Simulation summary

compound  case  functional  remark  initial-state O 1s binding energy relative to the average for oxygen in the defect-free film [eV]  initial-state chemical shift of the O 1s XPS binding energy from the same atom's defect-free value [eV]
a-In-Zn-O (cation ratio In:Zn = 5:1)  O atom (bonded to 3 In; to 3 In and 1 Zn without the defect; 1.53 Å from the defect) at interstitial H (charge +1; as a hydroxyl; nearest metals Zn at 2.5 Å, Zn at 2.5 Å, In at 2.7 Å, In at 2.7 Å and In at 2.8 Å)  r²SCAN  not checked against measurements; a learned potential made the glass; without the cell's charged background, about 0.2 eV higher per unit of positive charge; with the core hole its sign may differ  -0.53  -0.09
amorphous Ga-Zn oxide (Ga:Zn = 2:1)  O atom (bonded to 3 Ga and 1 Zn; 2.69 Å from the defect) at an O vacancy (charge 0; the missing O was bonded to 2 Ga and 1 Zn; nearest metals Ga at 1.4 Å, Ga at 1.5 Å, Zn at 2.1 Å, Zn at 3.1 Å and Ga at 3.1 Å)  r²SCAN  not checked against measurements; a learned potential made the glass; with the core hole its sign may differ  0.27  -0.15
amorphous 2:1:1 indium-gallium-zinc oxide  O atom (neighbours Zn at 1.93 Å (which has 4 O), In at 2.14 Å (5 O), In at 2.16 Å (6 O), In at 2.47 Å (5 O); 2.23 Å from the defect) at an O vacancy holding one H (charge -1; as H on metal; the missing O was bonded to 3 In and 1 Zn; nearest metals In at 1.8 Å, In at 2.1 Å, Zn at 2.2 Å, In at 2.3 Å and Ga at 3.2 Å)  r²SCAN  not checked against measurements; a learned potential made the glass; it may ionize in a larger cell; metals trap two of the electrons, and in HSE06 such forms are almost never as stable as charge +1; without the cell's charged background, about 0.2 eV higher per unit of positive charge; with the core hole its sign may differ  -0.47  0.44
a-In-Ga-O (cation ratio In:Ga = 2:1)  O atom (bonded to 1 In and 3 Ga; to 3 Ga without the defect; 2.60 Å from the defect) at interstitial H (charge -1; as H on metal; nearest metals In at 1.9 Å, In at 1.9 Å, Ga at 2.3 Å, In at 3.2 Å and Ga at 3.3 Å)  r²SCAN  not checked against measurements; a learned potential made the glass; usually not the lowest form at this charge; without the cell's charged background, about 0.2 eV higher per unit of positive charge; with the core hole its sign may differ  0.51  -0.06
amorphous 4:1:1 indium-gallium-zinc oxide  O atom (bonded to 2 In and 1 Ga; 2.77 Å from the defect) at an O vacancy holding one H (charge +1; as H on metal; the missing O was bonded to 4 In; nearest metals In at 2.1 Å, In at 2.3 Å, In at 2.5 Å, In at 2.6 Å and Ga at 3.3 Å)  r²SCAN  not checked against measurements; a learned potential made the glass; without the cell's charged background, about 0.2 eV higher per unit of positive charge; with the core hole its sign may differ  0.30  0.07
amorphous 2:1:3 indium-gallium-zinc oxide  O atom (bonded to 3 In and 1 Zn; 3.75 Å from the defect) at an O vacancy (charge +2; the missing O was bonded to 2 In and 2 Zn; nearest metals Zn at 2.1 Å, In at 2.3 Å, In at 2.3 Å, Zn at 2.4 Å and Zn at 3.5 Å)  r²SCAN  not checked against measurements; a learned potential made the glass; without the cell's charged background, about 0.2 eV higher per unit of positive charge; with the core hole its sign may differ  -0.35  0.06
amorphous In-Ga oxide (In:Ga = 1:2)  O atom (bonded to 2 In and 1 Ga; 2.41 Å from the defect) at an O vacancy with one H 2.7 Å away (charge -1; as H on metal; the missing O was bonded to 1 In and 2 Ga; the metals nearest to the vacant site are Ga at 0.8 Å, In at 2.3 Å, Ga at 2.8 Å, Ga at 3.2 Å and Ga at 3.5 Å)  r²SCAN  not checked against measurements; a learned potential made the glass; metals trap two of the electrons, and in HSE06 such forms are almost never as stable as charge +1; without the cell's charged background, about 0.2 eV higher per unit of positive charge; with the core hole its sign may differ  -0.78  -0.30
amorphous form of In2O3  O atom (bonded to 3 In; 2.69 Å from the defect) at interstitial H (charge -1; as a hydroxyl; nearest metals In at 2.6 Å, In at 2.7 Å, In at 2.9 Å, In at 3.2 Å and In at 3.2 Å)  r²SCAN  not checked against measurements; a learned potential made the glass; metals trap two of the electrons, and in HSE06 such forms are almost never as stable as charge +1; includes a lasting rearrangement of the glass; without the cell's charged background, about 0.2 eV higher per unit of positive charge; with the core hole its sign may differ  -0.25  0.10
amorphous In-Ga oxide (In:Ga = 3:1)  O atom (neighbours Ga at 1.86 Å (which has 3 O), In at 2.06 Å (5 O), In at 2.21 Å (5 O); 2.45 Å from the defect) at an O vacancy holding one H (charge -1; as H on metal; the missing O was bonded to 2 In and 2 Ga; nearest metals Ga at 1.8 Å, In at 2.3 Å, In at 2.6 Å, Ga at 3.4 Å and Ga at 3.5 Å)  r²SCAN  not checked against measurements; a learned potential made the glass; the structure isn't a minimum in HSE06; it may ionize in a larger cell; metals trap two of the electrons, and in HSE06 such forms are almost never as stable as charge +1; includes a lasting rearrangement of the glass; without the cell's charged background, about 0.2 eV higher per unit of positive charge; with the core hole its sign may differ  0.04  0.35
low-density a-InGaZnO4 (ρ = 5.53 g/cm³)  O atom (bonded to 4 In; 3.40 Å from the defect) at interstitial H (charge +1; as a hydroxyl; nearest metals In at 2.5 Å, In at 2.6 Å, Ga at 2.9 Å, In at 3.2 Å and In at 3.5 Å)  r²SCAN  not checked against measurements; a learned potential made the glass; without the cell's charged background, about 0.2 eV higher per unit of positive charge; with the core hole its sign may differ  0.28  0.35
a-In-Zn-O (cation ratio In:Zn = 1:2)  O atom (neighbours Zn at 1.93 Å (which has 4 O), Zn at 2.01 Å (5 O), Zn at 2.10 Å (4 O), In at 2.14 Å (5 O); 2.03 Å from the defect) at an O vacancy (charge +2; the missing O was bonded to 2 In and 2 Zn; nearest metals In at 2.4 Å, In at 2.4 Å, Zn at 2.5 Å, Zn at 2.5 Å and Zn at 2.8 Å)  r²SCAN  not checked against measurements; a learned potential made the glass; includes a lasting rearrangement of the glass; without the cell's charged background, about 0.2 eV higher per unit of positive charge; with the core hole its sign may differ  0.61  0.69
amorphous In-Zn oxide (In:Zn = 2:1)  O atom (of a hydroxyl; neighbours Zn at 2.05 Å (which has 5 O), In at 2.20 Å (6 O); H at 0.969 Å; 0.97 Å from the defect) at interstitial H (charge +1; as a hydroxyl; nearest metals Zn at 2.4 Å, In at 2.6 Å, In at 2.8 Å, In at 2.8 Å and In at 3.4 Å)  r²SCAN  not checked against measurements; a learned potential made the glass; includes a lasting rearrangement of the glass; without the cell's charged background, about 0.2 eV higher per unit of positive charge; with the core hole its sign may differ  0.62  0.73
a-In-Zn-O (cation ratio In:Zn = 1:3)  O atom (bonded to 1 In and 3 Zn; 3.48 Å from the defect) at interstitial H (charge +1; as a hydroxyl; nearest metals Zn at 2.4 Å, In at 2.5 Å, Zn at 2.5 Å, In at 2.6 Å and Zn at 3.0 Å)  r²SCAN  not checked against measurements; a learned potential made the glass; without the cell's charged background, about 0.2 eV higher per unit of positive charge; with the core hole its sign may differ  0.12  0.14
amorphous In-Ga-Zn oxide (In:Ga:Zn = 10:1:1)  O atom (bonded to 3 In; to 4 In without the defect; 3.59 Å from the defect) at an O vacancy with one H 2.5 Å away (charge -1; as H on metal; the missing O was bonded to 3 In and 1 Ga; the metals nearest to the vacant site are Ga at 1.6 Å, In at 2.1 Å, In at 2.2 Å, In at 2.4 Å and In at 3.6 Å)  r²SCAN  not checked against measurements; a learned potential made the glass; the structure isn't a minimum in HSE06; metals trap two of the electrons, and in HSE06 such forms are almost never as stable as charge +1; without the cell's charged background, about 0.2 eV higher per unit of positive charge; with the core hole its sign may differ  0.00  0.05
amorphous Ga-Zn oxide (Ga:Zn = 1:5)  O atom (bonded to 4 Zn; 3.96 Å from the defect) at interstitial H (charge -1; as H on metal; nearest metals Zn at 1.7 Å, Zn at 1.8 Å, Zn at 2.8 Å, Zn at 3.3 Å and Zn at 3.4 Å)  r²SCAN  not checked against measurements; a learned potential made the glass; usually not the lowest form at this charge; without the cell's charged background, about 0.2 eV higher per unit of positive charge; with the core hole its sign may differ  -0.21  -0.25
a-In-Ga-O (cation ratio In:Ga = 1:5)  O atom (bonded to 3 Ga; 2.81 Å from the defect) at an O vacancy with one H 2.8 Å away (charge -1; as H on metal; the missing O was bonded to 3 Ga; the metals nearest to the vacant site are Ga at 1.5 Å, Ga at 1.7 Å, Ga at 2.2 Å, Ga at 3.2 Å and Ga at 3.3 Å)  r²SCAN  not checked against measurements; a learned potential made the glass; metals trap two of the electrons, and in HSE06 such forms are almost never as stable as charge +1; without the cell's charged background, about 0.2 eV higher per unit of positive charge; with the core hole its sign may differ  -0.47  0.28
amorphous Ga-Zn oxide (Ga:Zn = 5:1)  O atom (bonded to 2 Ga and 1 Zn; 3.50 Å from the defect) at interstitial H (charge -1; as H on metal; nearest metals Zn at 1.7 Å, Ga at 1.7 Å, Zn at 2.5 Å, Ga at 2.9 Å and Ga at 3.1 Å)  r²SCAN  not checked against measurements; a learned potential made the glass; usually not the lowest form at this charge; without the cell's charged background, about 0.2 eV higher per unit of positive charge; with the core hole its sign may differ  -0.45  -0.39
amorphous 2:3:1 indium-gallium-zinc oxide  O atom (neighbours Ga at 1.93 Å (which has 4 O), In at 2.22 Å (6 O), Zn at 2.22 Å (4 O), In at 2.34 Å (6 O); 3.91 Å from the defect) at an O vacancy (charge +2; the missing O was bonded to 1 In and 2 Ga; nearest metals In at 1.9 Å, Ga at 2.5 Å, Ga at 2.6 Å, Ga at 3.0 Å and Ga at 3.3 Å)  r²SCAN  not checked against measurements; a learned potential made the glass; without the cell's charged background, about 0.2 eV higher per unit of positive charge; with the core hole its sign may differ  0.60  1.19
amorphous In-Ga-Zn oxide (In:Ga:Zn = 1:2:1)  O atom (bonded to 2 In, 1 Ga and 1 Zn; to 1 In, 1 Ga and 1 Zn without the defect; 2.70 Å from the defect) at interstitial H (charge -1; as H on metal; nearest metals Zn at 1.6 Å, Ga at 1.8 Å, Ga at 2.6 Å, Ga at 3.2 Å and In at 3.2 Å)  r²SCAN  not checked against measurements; a learned potential made the glass; usually not the lowest form at this charge; includes a lasting rearrangement of the glass; without the cell's charged background, about 0.2 eV higher per unit of positive charge; with the core hole its sign may differ  -0.43  -0.36
amorphous 5:1:3 indium-gallium-zinc oxide  O atom (bonded to 3 In and 1 Ga; 3.04 Å from the defect) at an O vacancy holding two H (charge +2; as one H on metal and a hydroxyl; the missing O was bonded to 2 In and 2 Zn; nearest metals In at 1.9 Å, Zn at 2.1 Å, Zn at 2.2 Å, In at 2.6 Å and Zn at 3.7 Å)  r²SCAN  not checked against measurements; a learned potential made the glass; without the cell's charged background, about 0.2 eV higher per unit of positive charge; with the core hole its sign may differ  -0.15  0.16
a-Ga-Zn-O (cation ratio Ga:Zn = 1:1)  O atom (bonded to 2 Ga and 1 Zn; 3.13 Å from the defect) at interstitial H (charge -1; as H on metal; nearest metals Zn at 1.6 Å, Zn at 1.8 Å, Ga at 2.9 Å, Zn at 3.2 Å and Zn at 3.3 Å)  r²SCAN  not checked against measurements; a learned potential made the glass; usually not the lowest form at this charge; without the cell's charged background, about 0.2 eV higher per unit of positive charge; with the core hole its sign may differ  0.56  0.17
a-In-Zn-O (cation ratio In:Zn = 1:1)  O atom (bonded to 1 In and 2 Zn; to 2 In and 2 Zn without the defect; 3.12 Å from the defect) at an O vacancy (charge +2; the missing O was bonded to 1 In and 2 Zn; nearest metals Zn at 2.1 Å, Zn at 2.1 Å, In at 2.5 Å, In at 3.4 Å and Zn at 3.5 Å)  r²SCAN  not checked against measurements; a learned potential made the glass; without the cell's charged background, about 0.2 eV higher per unit of positive charge; with the core hole its sign may differ  -0.11  -0.17
amorphous 3:1:1 indium-gallium-zinc oxide  O atom (bonded to 1 In, 1 Ga and 2 Zn; 2.75 Å from the defect) at an O vacancy with one H 2.7 Å away (charge -1; as H on metal; the missing O was bonded to 2 In and 1 Ga; the metals nearest to the vacant site are In at 1.5 Å, Ga at 1.7 Å, In at 2.9 Å, Zn at 3.2 Å and In at 3.3 Å)  r²SCAN  not checked against measurements; a learned potential made the glass; metals trap two of the electrons, and in HSE06 such forms are almost never as stable as charge +1; includes a lasting rearrangement of the glass; without the cell's charged background, about 0.2 eV higher per unit of positive charge; with the core hole its sign may differ  0.30  0.10
amorphous In-Ga-Zn oxide (In:Ga:Zn = 2:1:2)  O atom (bonded to 2 In, 1 Ga and 1 Zn; 3.36 Å from the defect) at interstitial H (charge +1; as a hydroxyl; nearest metals Ga at 2.4 Å, Zn at 2.4 Å, Ga at 2.9 Å, Zn at 3.0 Å and In at 3.3 Å)  r²SCAN  not checked against measurements; a learned potential made the glass; without the cell's charged background, about 0.2 eV higher per unit of positive charge; with the core hole its sign may differ  0.43  0.01
amorphous In-Ga-Zn oxide (In:Ga:Zn = 5:1:6)  O atom (bonded to 1 In and 3 Zn; 3.84 Å from the defect) at an O vacancy (charge 0; the missing O was bonded to 1 In, 1 Ga and 2 Zn; nearest metals Ga at 1.4 Å, Zn at 1.6 Å, Zn at 1.7 Å, In at 2.7 Å and Zn at 3.3 Å)  r²SCAN  not checked against measurements; a learned potential made the glass; with the core hole its sign may differ  0.46  -0.01
a-Ga-Zn-O (cation ratio Ga:Zn = 1:2)  O atom (bonded to 2 Ga and 1 Zn; 3.05 Å from the defect) at interstitial H (charge +1; as a hydroxyl; nearest metals Ga at 2.3 Å, Zn at 2.4 Å, Ga at 2.4 Å, Ga at 2.6 Å and Zn at 2.7 Å)  r²SCAN  not checked against measurements; a learned potential made the glass; without the cell's charged background, about 0.2 eV higher per unit of positive charge; with the core hole its sign may differ  0.28  0.09
amorphous In-Ga-Zn oxide (In:Ga:Zn = 1:3:6)  O atom (bonded to 1 Ga and 3 Zn; 2.59 Å from the defect) at an O vacancy with one H 2.3 Å away (charge -1; as H on metal; the missing O was bonded to 1 Ga and 3 Zn; the metals nearest to the vacant site are Ga at 1.5 Å, Zn at 1.7 Å, Zn at 1.7 Å, Zn at 2.6 Å and In at 3.4 Å)  r²SCAN  not checked against measurements; a learned potential made the glass; metals trap two of the electrons, and in HSE06 such forms are almost never as stable as charge +1; without the cell's charged background, about 0.2 eV higher per unit of positive charge; with the core hole its sign may differ  0.34  0.04
amorphous 1:1:2 indium-gallium-zinc oxide  O atom (bonded to 3 In; to 2 In and 1 Zn without the defect; 3.77 Å from the defect) at an O vacancy (charge +2; the missing O was bonded to 1 Ga and 2 Zn; nearest metals Zn at 2.4 Å, Zn at 2.5 Å, Ga at 3.0 Å, Zn at 3.1 Å and Ga at 3.3 Å)  r²SCAN  not checked against measurements; a learned potential made the glass; without the cell's charged background, about 0.2 eV higher per unit of positive charge; with the core hole its sign may differ  -0.32  0.45
amorphous form of Ga2O3  O atom (bonded to 3 Ga; 3.38 Å from the defect) at an O vacancy holding one H (charge -1; as H on metal; the missing O was bonded to 3 Ga; nearest metals Ga at 1.6 Å, Ga at 1.9 Å, Ga at 2.1 Å, Ga at 3.2 Å and Ga at 3.4 Å)  r²SCAN  not checked against measurements; a learned potential made the glass; metals trap two of the electrons; without the cell's charged background, about 0.2 eV higher per unit of positive charge; with the core hole its sign may differ  -0.06  0.10
amorphous In-Ga oxide (In:Ga = 1:1)  O atom (bonded to 2 In and 1 Ga; 3.64 Å from the defect) at interstitial H (charge +1; as a hydroxyl; nearest metals Ga at 2.4 Å, Ga at 2.5 Å, In at 2.6 Å, In at 2.6 Å and In at 2.7 Å)  r²SCAN  not checked against measurements; a learned potential made the glass; without the cell's charged background, about 0.2 eV higher per unit of positive charge; with the core hole its sign may differ  -0.26  0.04
amorphous 1:4:1 indium-gallium-zinc oxide  O atom (bonded to 1 Ga and 1 Zn; to 1 In, 1 Ga and 1 Zn without the defect; 1.43 Å from the defect) at interstitial H (charge -1; as a hydroxyl; nearest metals Zn at 2.4 Å, Ga at 2.5 Å, In at 2.6 Å, Zn at 2.7 Å and Zn at 2.7 Å)  r²SCAN  not checked against measurements; a learned potential made the glass; it may ionize in a larger cell; metals trap two of the electrons, and in HSE06 such forms are almost never as stable as charge +1; without the cell's charged background, about 0.2 eV higher per unit of positive charge; with the core hole its sign may differ  -0.93  -0.53